Computed values

| Formula | Symmetry | System | Theory | Remark | Result |
|---|---|---|---|---|---|
| m-HfO2 | - | scandium-vacancy pair (Sc_Hf–Vac_O), charge -1, on the O site with 4 Hf at 2.14 to 2.25 Å, atom: Sc with 6 O at 2.06 to 2.31 Å, part of the defect | HSE06 ΔSCF on r2SCAN geometries | such values missed their lab check, which had only other elements | ΔEB(Sc 2p) relative to Sc_Hf (q = -1) -0.89 eV |
| OH on Rh(100) | - | A = 1.16 nm² | rev-vdW-DF2 | - | Φ at 0.9 adsorbates per nm² 5.27 eV; average net Bader charge on each adsorbate at 0.9 nm^-2 -0.42 e; Φ at 3.4 adsorbates per nm² 5.16 eV; average net Bader charge on each adsorbate at 3.4 nm^-2 -0.42 e; Φ at 6.9 adsorbates per nm² 4.94 eV; average net Bader charge on each adsorbate at 6.9 nm^-2 -0.42 e |
| cubic Sc2O3 | Ia-3 | Al on Sc's site next to F on O's site, in its lowest form at each charge | DD-r2SCAN | the supercell may bias an open shell's anisotropy; not checked against measurements | lower bound over defect orientations of the formation energy change per unit tensile biaxial strain in the (001) plane, defect charge 0 66 meV/%; largest (most positive or least negative) strain derivative of the formation energy among defect orientations, (001) biaxial tension, q = 0 84 meV/%; strain sensitivity of the defect formation energy under [110] uniaxial tensile stress, signed minimum over orientations (q = 0) 13 meV/%; maximum ∂E_form/∂ε over orientations, uniaxial tension along [110] with lateral relaxation, charge state 0 52 meV/% |
| Si transport along the Σ9 (114)[1-10] symmetric tilt GB in bcc Mo | - | - | DFT-PBEsol | the same calculation in r2SCAN missed its lab check; may depend on the cell's width | activation energy in the easiest direction minus the bulk value -1.94 eV; ΔQ + E_seg for the direction of lowest activation energy, with ΔQ = Qgb − Q_bulk -3.14 eV |
| wurtzite GaN | P6_3mc | arsenic-scandium pair (As_N–Sc_Ga), charge +2, spin 1, about Cs symmetry, nucleus: Ga with 3 N at 1.89 to 1.91 Å and 1 As at 2.39 Å, 2.39 Å from the atom with the most spin | DFT-HSE06 | the isotropic part lacks core polarization | principal value of A(⁶⁹Ga) closest to zero -45.4 MHz; ⁶⁹Ga A-tensor eigenvalue of intermediate magnitude -84.6 MHz; ⁶⁹Ga A-tensor eigenvalue of largest magnitude -85.4 MHz |
| interstitial O near the interface of amorphous ZrO2 on amorphous Al2O3 | - | 2.6 Å into the amorphous Al2O3 from interface 2, bonded to 2 Al + 1 O at charge +2, bonded to 3 Al at charge -2 | DFT-HSE06 | one site in one model; the defect moves or rebonds away from this site; not converged with the cell's size; its depth differs with its charge; this method missed its lab check; includes rebonding | ΔQ = (Σ mi ΔR_i²)^½ between charge states 0 and -2 14.7 amu^½ Å |
| (2×1) Si(100) with H on every dimer atom, one each | - | etch step F2(g) → 2 F (together on a further Si), with the surface's Si-Si and Si-H parted, and Si-H formed (the first reaction of F2 near the Si-Si dimer bond of (*Si)2(*SiH)SiF), cell area 1.18 nm² | r2SCAN+rVV10 | - | zero-point correction to the adsorption energy before reaction 0.01 eV |
| free-standing Hf0.5Zr0.5O2 slab (parent phase: tetragonal P42/nmc, orientation: (110), cation layers: 6) | - | indexing cell: 3.6 × 3.6 × 5.2 Å, cation order: alternating Hf/Zr planes, H2O coverage: 4 per 26 Å² cell on each face | r2SCAN on r2SCAN+rVV10 geometries | the same calculation in r2SCAN+rVV10 missed its lab check; the bare film is only metastable | average adsorption energy E_ads per H2O molecule, referenced to the clean slab (negative if favourable) -1.224 eV |
| SiH3Cl* → SiH3* + Cl* on Br-precovered, Si-terminated tetragonal WSi2(112) (6.4 Br/nm²) | - | A = 1.24 nm² | r2SCAN+rVV10//rev-vdW-DF2 | the same calculation in rev-vdW-DF2 missed its lab check on clean surfaces' barriers; the layer has a lower arrangement that the search missed; the surface itself rearranges; the layer rearranges into a higher form than its reference, and a lower one may exist; it binds differently on the clean surface | change in apparent activation energy relative to the clean surface, both measured from the gas phase 1.47 eV |
| hexagonal TaN | P-62m | ruthenium diffusion via vacancies, on the Ta sublattice, in a pair with one Ta vacancy | DFT-r2SCAN | - | QB(Ru, TS) from Bader charge analysis 0.05 e; magnetic moment of Ru at the transition state 0.04 μ_B; saddle-point relaxation volume 4.1 Å3; minimum Ru-N distance at the transition state 2.02 angstrom; minimum Ru-Ta distance at the transition state 2.54 angstrom |
| Hf0.5Zr0.5O2/SiO2 on Si(001) | - | O atom (bonded to 1 H at 0.97 Å, 1 Si at 1.68 Å and 1 Zr at 2.36 Å; bonded to the added H; 0.3 Å into the amorphous Hf0.5Zr0.5O2 from the SiO2/Hf0.5Zr0.5O2 interface nearest the channel's lower face) at interstitial H (charge +1; 1.0 Å into the amorphous Hf0.5Zr0.5O2 from the SiO2/Hf0.5Zr0.5O2 interface nearest the channel's lower face) in a stack | PBEsol ΔSCF on HSE06 geometries | atoms' shifts narrowly missed their lab check; one small model of the interface; a final state kept from drawing electrons into an empty level; without the defect, a final state kept from drawing electrons into an empty level | O 1s BE shift vs. the same atom without the defect 2.95 eV; O 1s chemical shift due to initial-state effects, relative to the same atom in the defect-free system 2.20 eV; final-state component of the O 1s CLS vs. the same atom in the defect-free cell 0.75 eV |
| gaseous VCl3(NHtBu) | - | name: (tert-butylamido)trichlorovanadium | ωB97X-D3(BJ) | - | Hirshfeld partial charge on vanadium 0.36 e; minimum Hirshfeld charge on a single Cl atom -0.16 e; Hirshfeld charge of the most positive chlorine atom -0.15 e; Hirshfeld charge of the NHtBu ligand 0.10 e; Hirshfeld spin population on the V atom 1.02; lowest spin population on an individual chlorine atom from Hirshfeld analysis 0.01 |
| Sn atom dissolved interstitially in amorphous Si4O5N2 | - | total cell charge 0, mean over cells of the lowest-energy site | PBEsol on r2SCAN geometries | not checked against measurements; a learned potential made the glass | heat of solution relative to bulk Sn 1.38 eV; solution energy (atomic Sn reference) -2.19 eV |
| alpha-Ge | - | indium–vacancy pair (In_Ge–Vac_Ge), total spin moment of 0 μB in the -1 charge state and 1 μB in the -2 charge state | DD-r2SCAN | it has rearranged away from the named sites; the spin is unsure; depends on the cell's size; such values missed their lab check | reorganization energy in charge state -1, from the optimized geometry of charge state -2 0.01 eV; HR factor, q = -1, starting at the q = -2 geometry 0.80; energy of the effective phonon mode at charge -1, 1D configuration coordinate for the -1/-2 transition 18 meV; reorganization energy in charge state -2, from the optimized geometry of charge state -1 0.02 eV; HR factor, q = -2, starting at the q = -1 geometry 0.86; energy of the effective phonon mode at charge -2, 1D configuration coordinate for the -1/-2 transition 18 meV |
| Ru(cymene)(chd) adsorbed on Ru(0001) precovered with 7.5 O per nm² | - | 1.59 nm² cell, chd: 1,3-cyclohexadiene, cymene: p-cymene | rev-vdW-DF2 | includes a transfer of charge that depends on the cell, and is probably overstated | Bader charge on the adsorbate (net) 0.57 e; adsorption-induced work function change -1.76 eV; ω_max of the adsorbate (harmonic) 3106 cm^-1 |
| gas-phase dissociative ionization e⁻ + NbF4(OtBu) → NbF4⁺ + OtBu + 2 e⁻ | - | - | r2SCAN-D4//ωB97X-D3(BJ) | not checked against measurements | thermochemical threshold Eth(0 K) 12.13 eV |
| bare β-Si3N4(10-10) | - | recoil ejection of N from the surface, N sitting 0.02 Å below the top atom, 3-fold coordinated to substrate Si, kicked straight out along the normal, lateral cell area 1.32 nm², 0 K | r2SCAN molecular dynamics | not checked against measurements | estimated final outward KE of ejected N following a recoil of 13.26 eV 1.16 eV; estimated final outward KE of ejected N following a recoil of 14.07 eV 2.40 eV |
| O interstitial near the amorphous HfO2/amorphous InGaZnO4 interface | - | site in a-InGaZnO4 at 4.5 Å from interface no. 2, bound to 2 O in the +2 state and to 1 In plus 2 Zn in the -2 state | HISS | one site in one model; not converged with the cell's size; the same calculation in HSE06 missed its lab check | effective Hubbard correlation energy U of the defect at charge +1 0.89 eV |
| F-decorated As vacancy near the Al2O3 interface on the In-terminated InAs(001) surface | - | 2.0 Å into the InAs from interface 1, its upper cation-terminated (001) face against Al2O3 | DFT-r2SCAN | one site in one model; includes a wider rearrangement of the stack; the defect moves or rebonds away from this site; its depth differs with its charge; not checked against measurements | binding energy Eb referenced to an isolated F atom, positive for a bound state, with the defect charge unchanged at +2 4.57 eV |
| aqueous cleavage of the Si-O bond of Si-OH at a corner of the cage Si4O6, whose other corners bear H (a cluster model of SiO2) by acid hydrolysis with H3O⁺ | - | 3 added explicit waters, c(etchant) = 1 mol/L, along the associative path | r2SCAN-D4/SMD//B3LYP-D4 | this method missed its lab check; the change with temperature is unreliable; probably too high, as the hydronium must stay beside the bond | log10(k_Eyring/s⁻¹) per bond at 80 °C with 1 mol/L etchant 1.4; log10(k_Eyring/s⁻¹) per bond at 160 °C with 1 mol/L etchant 1.6 |
| polar orthorhombic (Pca21) ZrO2 with La on 6.25% of the cation sites and compensating vacancies on 1.56% of the O sites | - | (001) film at -1% biaxial strain, one quasi-random Zr30La2O63 cell, uniform polarization reversal with the polar and spacer layers swapping roles | DFT-r2SCAN | not checked against measurements | transition-state energy for polarization switching, relative to the initial polar state 33.0 meV per formula unit; energy of the switched state referenced to the as-built state, dopants staying on the same sites 27.6 meV per formula unit; ½ΔP on switching, c-axis component 39.1 μC/cm² |
| Ge dangling bond bonded to two Si atoms and one Ge atom near the interface between SiO2 and fully relaxed Si0.25Ge0.75(001) | - | 0.9 Å into the Si0.25Ge0.75 from interface 1, total charge 0, reaction: Ge-H + H2O → Ge-OH + H2 | r2SCAN+rVV10 + transition-state theory with a kT/h prefactor | one path at one site in one model; an end point may not be fully relaxed; the reactants have a lower arrangement; not checked against measurements | log10 of the ZPE-corrected forward rate constant in s⁻¹ at 125 °C -8.7; log10 of the ZPE-corrected forward rate constant in s⁻¹ at 400 °C 0.3 |
| Ta2N | P-31m | Ir on Ta's site, rich limits set by the pure elements or spontaneous vacancies, ignoring other compounds | optB86b-vdW on r2SCAN geometries | not checked against measurements | defect formation energy of dissolved Ir, Ta-rich chemical potentials, bulk Ir reference 2.62 eV; defect formation energy of dissolved Ir, N-rich chemical potentials, bulk Ir reference 1.08 eV |
| the gas-phase protolysis Hf(N(CH3)2)3Cp + HI → Hf(N(CH3)2)2CpI + HN(CH3)2 | - | - | collision theory for hard spheres 5 Å across | not checked against measurements; no saddle was found, and the real rate may be far lower | upper-bound log₁₀[k∞(100 °C)/(cm³ molec⁻¹ s⁻¹)] -9.6; upper-bound log₁₀[k∞(200 °C)/(cm³ molec⁻¹ s⁻¹)] -9.6; upper-bound log₁₀[k∞(300 °C)/(cm³ molec⁻¹ s⁻¹)] -9.6; upper-bound log₁₀[k∞(400 °C)/(cm³ molec⁻¹ s⁻¹)] -9.5 |
| first reaction intermediate in the hydrolytic scission of the Si–O linkage of SiF3–OSiH3 (modelling SiO2) by H2O in water | - | 4 further explicit waters, in pure water, associative path; at this point: adduct | B3LYP-D4/C-PCM | - | Si–O distance to the leaving group 1.657 angstrom |
| cristobalite-like GeSe2 | I-42d | bismuth substitutional on selenium (Bi_Se) | DD-RSH-CAM | - | closest bismuth–germanium distance, charge state -1 2.62 angstrom; magnitude of the Bi displacement from its lattice site for defect charge -1 0.47 angstrom |
| Cl substituting for Si at the coincidence interface of B20 CoSi(001) with two sheets of graphene | - | most open Si lattice site, one substitutional solute per 0.77 nm² of interface, 4:15 surface-cell coincidence, 15° rotation between lattices, graphene strain 0.8% / -3% | r2SCAN+rVV10 | not checked against measurements; an idealized interface, with no sites tried inside the graphene; r2SCAN probably overstates its magnetism; may not be fully relaxed; the host has moments that may be an artifact; the interface was relaxed in a higher electronic state; the solute relaxes over 1 Å off that site | E_seg relative to a substitutional site in bulk CoSi (negative if bound) -4.46 eV |
| hexagonal MoP | P-6m2 | germanium substitutional on phosphorus (Ge_P) | DFT-r2SCAN | - | net Bader charge of germanium -0.34 e; Ge site moment, m(Ge) 0 μ_B; relaxation volume 3.2 Å3; d_min(Ge-Mo) 2.51 angstrom; d_min(Ge-P) 3.16 angstrom |
| the reaction SiHCl3* → SiHCl2* + Cl* on Co/Si-terminated CoSi(100) precovered with 0.6 iPr-dad per nm² | - | 1.56 nm² cell, iPr-dad: 1,4-diisopropyl-1,4-diazabutadiene | harmonic transition-state theory on RPBE//rev-vdW-DF2 | - | log10 of the forward rate constant in s⁻¹ at 200 °C 6.7; log10 of the forward rate constant in s⁻¹ at 300 °C 7.8; log10 of the forward rate constant in s⁻¹ at 400 °C 8.6; lg(k_rev/s⁻¹) at 300 °C, site-normalised, unit coverages 7.3; log10 of the probability of reaction per impinging gas molecule at 300 °C, provided the layer does not block it -4.3 |
| amorphous ternary oxide containing indium and gallium in a mole ratio of 1 to 5 | - | In atom (bonded to 6 O; 2.77 Å from the defect) at an O vacancy holding two H (charge +2; as one H on metal and a hydroxyl; the missing O was bonded to 1 In and 2 Ga; nearest metals Ga at 1.8 Å, Ga at 1.9 Å, In at 2.3 Å, Ga at 3.1 Å and Ga at 3.3 Å) | LAK on r2SCAN geometries | such values missed their lab check, which had only other elements; a learned potential made the glass | nuclear quadrupole interaction constant C_Q(¹¹⁵In) 219 MHz |
| Al(EtCp)Cl2 adsorbed on Al-terminated NiAl(100) | - | - | detailed balance with unit sticking on r2SCAN+rVV10//rev-vdW-DF2 | the same calculation in rev-vdW-DF2 missed its lab check on binding energies; an adsorbate's ring lies on the surface, and has nearly left its metal | log₁₀ of the desorption rate coefficient in s⁻¹ at 200 °C -19.1; log₁₀ of the desorption rate coefficient in s⁻¹ at 300 °C -12.5; log₁₀ of the desorption rate coefficient in s⁻¹ at 400 °C -8.0 |
| As_2O≡Ga• near Al2O3 on cation-terminated In0.5Ga0.5As(001) | - | 0.5 Å into the In0.5Ga0.5As from interface 2, the lower cation-terminated (001) face of In0.5Ga0.5As against Al2O3, total charge 0, reaction: Ga-H → bare Ga + H on a nearby anion | DFT-r2SCAN | one path at one site in one model; the products have a lower arrangement; only H's modes are counted; not checked against measurements | ZPE correction to the forward barrier (H) -0.062 eV; zero-point energy contribution to the forward reaction barrier for deuterium -0.044 eV; ΔZPE of the reverse barrier with hydrogen -0.153 eV; zero-point shift of the backward barrier, ²H -0.108 eV; reaction ZPE change, products minus reactants, with ¹H 0.091 eV; zero-point energy correction to the reaction energy, with deuterium 0.065 eV |